Simulation summary

With r2SCAN, we obtain for rhombohedral Ga5InSb6 (R3) a ΔE_f of -0.2 eV atom⁻¹.